First-principles data

DD-r2SCAN run on diamond (C), arsenic at a substitutional site complexed with an interstitial hydrogen atom, net spin 1 μB at charge +1 and 0 μB at charge 0, in a metastable form at charge 0 (remark: the pair isn't bound at some charges; such values missed their lab check) finished: E(q = +1, Req of q = 0) − E(q = +1, Req of q = +1) = 0.24 eV, Huang–Rhys factor on the q = +1 potential energy surface, starting from the q = 0 structure = 2.3, effective vibrational energy ħΩ of the charge +1 state along the +1/0 configuration coordinate = 101 meV, E(q = 0, Req of q = +1) − E(q = 0, Req of q = 0) = 0.27 eV, Huang–Rhys factor on the q = 0 potential energy surface, starting from the q = +1 structure = 2.9, effective vibrational energy ħΩ of the charge 0 state along the +1/0 configuration coordinate = 94 meV
r2SCAN+rVV10 run on a rearranged form of hydroxylated tetragonal SrTiO3(001), SrO-ended, with OH that bridge two Sr and lattice OH, after replacing 3.3 OH per nm² by Cl, 1.21 nm² cell finished: valence-band maximum (VBM) of the upper half-slab on the absolute vacuum scale = -7.55 eV, conduction band minimum of the slab's upper half relative to vacuum = -4.95 eV
r²SCAN run on rutile GeO₂, palladium dopant on a germanium site, net spin 0 μB at charge 0 and 1 μB at charge -1 (remark: this method missed its lab check) finished: (-/0) level relative to the valence band maximum = 2.22 eV, (-/0) level's depth below the conduction band minimum = 0.28 eV
r2SCAN ΔSCF on HSE06 geometries run on amorphous In₂O₃ capped with amorphous HfO₂, In atom (bonded to 5 O at 2.07 to 2.46 Å and 1 S at 2.68 Å; bonded to the added S; 0.9 Å into the amorphous HfO2 from the interface) at an O vacancy with added S (charge +6; 2.2 Å into the amorphous HfO2 from the interface) in a stack (remark: atoms' shifts narrowly missed their lab check; one small model of the interface; includes a wider rearrangement of the stack) finished: In 3d core-level shift (CLS) referenced to the same atom in the defect-free cell = 1.09 eV
HSE run on tetragonal ordered Ga₀.₅Al₀.₅Sb (space group P-4m2), nitrogen dopant on an antimony site, an ordered alloy finished: shortest N–Al bond length, q = 0 = 1.97 angstrom, off-centre displacement of the N atom at charge 0 = 0.06 angstrom, shortest N–Al bond length, q = -2 = 1.84 angstrom, off-centre displacement of the N atom at charge -2 = 0.80 angstrom
r2SCAN on r2SCAN+rVV10 geometries run on 2H-MoS2 (P63/mmc) with F on 1% of the S sites (3.7×10²⁰ cm⁻³), bulk layered crystal, periodic array of neutral dopants, at the undoped r2SCAN+rVV10 lattice, site symmetry m, no spin-orbit coupling (remark: not checked against measurements; another form is close in energy, and other methods may prefer it; one dopant per cell can't show mixed charge states) finished: number of free carriers per dopant atom in the host bands = 0.00
harmonic transition-state theory on RPBE//rev-vdW-DF2 run on decomposition of surface-bound CH₃OH to surface-bound CH₃O and H on Ir(111) with 9.7 coadsorbed O atoms per nm², 1.03 nm² cell (remark: the layer rearranges into a higher form than its reference, and a lower one may exist; the barrier may be too high, as the path starts above the reactants' lowest state; the search may have missed a lower arrangement of the layer) finished: log10 of the backward rate constant in site⁻¹ s⁻¹ at 300 °C and unit coverages = 9.7
transition-state theory on RPBE with PBEsol's prefactor run on single Mg adatom at a densely packed step edge of V(110) (remark: the same calculation in r2SCAN+rVV10 missed its lab check on barriers; only a scale, as the barrier is under 3 kT) finished: hopping rate per path along the step edge, at its foot, at 25 °C = 1.6e+11 s⁻¹, hopping rate per path along the step edge, at its foot, at 100 °C = 2.8e+11 s⁻¹, hopping rate per path along the step edge, at its foot, at 250 °C = 5.2e+11 s⁻¹, hopping rate per path along the step edge, at its foot, at 400 °C = 7.3e+11 s⁻¹